Calculated properties

Within DFT-PBEsol, Na2SeO4 (Cmcm, no. 63) is found to have a formation energy of -1.40 eV/atom. In experiments on Na2SeO4 (orthorhombic, Fddd), the formation enthalpy is -1080 kJ/mol (298 K).